Formula, Case, Functional, Remark, Result
free-standing (011) slab of polar orthorhombic (Pca21) HfO2 with 7 cation layers, "polar axis: c, adsorbates: none", HSE06 on r2SCAN+rVV10 geometries, not checked against measurements; it may have no barrier to the lower form; only metastable; the k-mesh can miss a band edge, electron affinity of the P+ face measured from the bulk E_C -0.14 eV; electron affinity of the P− face measured from the bulk E_C 2.05 eV
"m-Hf0.5Zr0.5O2 (010) slab in vacuum (P21/c, 5 cation layers)", "alternating Hf/Zr atomic layers, clean surfaces", HSE06 on r2SCAN+rVV10 geometries, not checked against measurements; it may have no barrier to the lower form; only metastable; the k-mesh can miss a band edge, "χ (from bulk CBM, face with higher E_vac) 3.55 eV; electron affinity measured from the bulk E_C to the lower of the two surface vacuum levels 3.38 eV"
free-standing (100) slab of polar orthorhombic (Pca21) ZrO2 with 12 cation layers, "polar axis: c, adsorbates: none", one-shot HSE06 on r2SCAN+rVV10 orbitals and geometries, not checked against measurements; the k-mesh can miss a band edge, "mean electron affinity χ of the two faces, referenced to the bulk conduction band minimum 2.93 eV"